Computed values

- W in Pm-3n, +0.75% biaxial strain in the (001) plane: PBEsol lowest zone-center optical phonon frequency (negative if imaginary) 97.16 cm⁻¹
- CuGePS in R3m, no. 160: HSE06 lowest zone-center optical phonon frequency (negative if imaginary) 76.80 cm⁻¹
- SnCGeSi5 in Pmm2, no. 25: HISS V/N 18.8 Å^3/atom
- GeSi2 in P-3m1, no. 164, under biaxial strain of +3% in the (0001) plane: r2SCAN (remark: without LO-TO splitting) maximum zone-center phonon frequency (no LO-TO splitting) 474 cm⁻¹